Q: What does r2SCAN give for a single H trapped in an O vacancy in amorphous In$_2$O$_3$ (150-atom models) (site average) (remark: a learned potential made the glass; not checked against measurements; the RPA puts such levels lower in energy; leaves out sites that trap nothing, so probably too deep for the whole film; some of its traps are shallow in r2SCAN, and may ionise in a larger cell)?
A: The transition level (-1/+1) below E$_c$ is -1.49 eV and the E$_C$ − ε(+1/-1) after any downhill hop in each charge state is -1.64 eV.

Task: estimate the HSE06 (relaxed in HSE06) result for self-trapped holes (a peroxide at charge +2) in amorphous In-Zn oxide (In:Zn = 5:1) (on atoms within a few Å of an O site at the top of the valence band, originally bonded to Zn at 1.94 Å, In at 2.08 Å, In at 2.11 Å, Zn at 2.18 Å) (remark: a learned potential made the glass; not checked against measurements, and a related check on crystals missed; one site in one model).
Answer: transition level (0/+2) below E$_c$ 0.40 eV, double donor level (+1/+2) below E$_c$ -0.94 eV, transition level (0/+2) above E$_v$ 1.61 eV and double donor level (+1/+2) above E$_v$ 2.95 eV

Task: estimate the HSE06 (relaxed in HSE06) result for N on O's site in amorphous InGaZnO4 of low density (4.75 g/cm³) (at an O site originally bonded to Ga at 1.84 Å, In at 2.04 Å, In at 2.11 Å) (remark: a learned potential made the glass; not checked against measurements, and a related check on crystals missed; the RPA puts such levels lower in energy; one site in one model).
Answer: transition level (-1/+1) below E$_c$ 0.61 eV

Task: estimate the DD-PBE0 result for O_i defect in amorphous In-Ga-Zn oxide, cation ratio In:Ga:Zn = 3:2:1 (site hosting a peroxide (O–O) dimer at q = 0, O neighbours In at 2.11, 2.34, 2.56 Å and O neighbours In at 2.17, 2.26, 2.31 Å) (remark: a learned potential made the glass; not checked against measurements, and a related check on crystals missed; a single hole may be bound too weakly; one site in one model; a lower form exists; includes a lasting rearrangement of the glass).
Answer: double acceptor level (-2/-1) below E$_c$ 1.55 eV and double acceptor level (-2/-1) above E$_v$ 1.81 eV

Q: What does HSE06 give for Zr_B defect in a freestanding h-BN monolayer (remark: the conduction band edge is a weakly bound state; such values missed their lab check)?
A: The donor ionization energy (0/+1) is 3.60 eV.

Task: estimate the HSE06 result for oxygen vacancy (V_O) in amorphous indium tin oxide with In:Sn = 9:1 (averaged over 6 O sites, each coordinated by 4 In) (remark: a learned potential made the glass; not checked against measurements; the RPA puts such levels lower in energy; some of its traps are shallow in r2SCAN, and may ionise in a larger cell; leaves out sites that trap nothing; at some sites another trap is over 1 eV lower).
Answer: transition level (0/+2) below E$_c$ -0.82 eV, E$_C$ − ε(+2/0) after any downhill hop in each charge state -1.00 eV and ε(+2/0) below the CBM, with both charge states at the same site -0.50 eV

Task: estimate the HISS result for F on O's site in amorphous In-Ga oxide (In:Ga = 1:5) (at an O site originally bonded to Ga at 1.85 Å, Ga at 1.85 Å, Ga at 1.89 Å) (remark: a learned potential made the glass; not checked against measurements; one site in one model; one of its charges may have a lower form; the ion has left its site, so it's more like an interstitial near a neutral vacancy; includes a lasting rearrangement of the glass).
Answer: transition level (-1/+1) below E$_c$ -0.18 eV

Task: estimate the HSE06 (relaxed in HSE06) result for O interstitial in amorphous Ga-Zn-O (Ga:Zn = 2:1) (at a site where it rests at charge 0 as a peroxide ion, with O bonded to Ga at 1.90 Å, and O bonded to Zn at 2.05 Å, Zn at 2.08 Å, Ga at 2.19 Å) (remark: a learned potential made the glass; not checked against measurements, and a related check on crystals missed; one site in one model; includes a lasting rearrangement of the glass).
Answer: acceptor level (-1/0) below E$_c$ 1.07 eV, double acceptor level (-2/-1) below E$_c$ 1.55 eV, transition level (-2/0) above E$_v$ 1.92 eV, acceptor ionization energy (-1/0) 2.16 eV and double acceptor level (-2/-1) above E$_v$ 1.68 eV